DFT results

With PBEsol, we obtain for the band of the C-C stretch of CH2 bonded to two C (mixed with the bend of CH bonded to two C and Ir; 2 modes per cell) at the reacting site after the step O-H* + Ir(MeCp)(chd) → O-Ir(chd)* + MeCpH (chd = 1,3-cyclohexadiene) on α-cristobalite SiO2(101) with 4.9 single silanols per nm² (1.6 nm² cell) (remark: the product may have lower forms) a mean bond length ⟨r⟩ of the stretching bonds of 1.516 Å.

Calculations on Si–O bond cleavage in Si(OH)<sub>3</sub>-OSi(OH)<sub>3</sub> (a cluster model of SiO<sub>2</sub>) by HF in aqueous solution (plus 2 explicit H2O, etchant conc. 1 M, proceeding associatively on a path other than the lowest found) with PBE0-D3(BJ)/SMD//B3LYP-D4 (remark: this method missed its lab check) yield a Δ‡G at 25 °C (greatest increase from the reactants or any preceding local minimum) of 64.7 kJ mol⁻¹.

Calculations on the B-Sn pair (B<sub>Ga</sub>–Sn<sub>Ga</sub>) in wurtzite gallium nitride [P6<sub>3</sub>mc, hexagonal] (charge +1, C1 symmetry, local vibrational mode: the 4th highest of 7, mainly a stretch of N-B, in a phonon gap) with r2SCAN (remark: its lab check passed, but had no case like this) yield a harmonic vibrational frequency of 510 1/cm, a harmonic local-mode frequency with boron-10 substituted for the defect's boron-11 atom of 515 1/cm and a harmonic vibrational frequency with one ¹⁴N atom 1.70 Å from the defect's B replaced by ¹⁵N of 503 1/cm.

Calculations on the metathesis reaction Si(OCH<sub>3</sub>)<sub>4</sub>(g) + SiH<sub>3</sub>N(CH<sub>3</sub>)<sub>2</sub>(g) → Si(N(CH<sub>3</sub>)<sub>2</sub>)(OCH<sub>3</sub>)<sub>3</sub>(g) + SiH<sub>3</sub>OCH<sub>3</sub>(g) with PW6B95-D3(BJ)//ωB97X-D3(BJ) (remark: not checked against measurements) yield an enthalpy of the singlet transition state for step 1 of 2 relative to the separated reactants at 298 K of 32.7 kJ mol⁻¹.

Calculations on an O atom (bonded to 1 Ga and 3 Zn; 3.87 Å from the defect) at an O vacancy (charge +2; the missing O was bonded to 1 Ga and 2 Zn; nearest metals Zn at 2.3 Å, Zn at 2.6 Å, Ga at 2.9 Å, Zn at 3.1 Å and Zn at 3.1 Å) in amorphous Ga-Zn oxide (Ga:Zn = 1:2) with HSE06 on r2SCAN geometries (remark: such values missed their lab check; a learned potential made the glass; the sign means little, as η is near 1) yield a ¹⁷O NMR quadrupolar coupling parameter C_Q of 3.34 MHz.

Calculations on an O atom (bonded to 2 In and 2 Zn at 1.89 to 2.19 Å) in non-crystalline In–Ga–Zn oxide with [In]:[Ga]:[Zn] = 3:1:1 (quenched sample no. 7, free of defects) with LAK on r2SCAN geometries (remark: such values missed their lab check; a learned potential made the glass) yield a ¹⁷O NMR quadrupolar coupling parameter C_Q of -1.56 MHz.

Calculations on an ordered monolayer of the carboxylic acid C13H26O2 (R-COOH → RCOO* + H*, R = dodecyl, H* on a surface anion) on clean β-Ga<sub>2</sub>O<sub>3</sub>(010) (1.46 × 10¹⁴ molecules/cm², 1 per cell) with rev-vdW-DF2 (remark: this kind of calculation missed its lab check) yield a monolayer thickness (top atom of the uncoated surface to top atom of the molecules, excluding H) of 4.1 Å.

Calculations on Al on Hf's site next to interstitial H in HfZrO4 [Pc] (polar orthorhombic phase, Hf and Zr in alternate (001) planes, charge +1, spin 1/2, about C1 symmetry, nucleus: O with 2 Zr at 2.13 to 2.33 Å and 2 Hf at 2.17 to 2.22 Å, 2.75 Å from the atom with the most spin) with HSE06 (remark: a lower, rearranged state exists) yield a p-projected spin magnetization within the atom's PAW sphere of 0.019 electrons.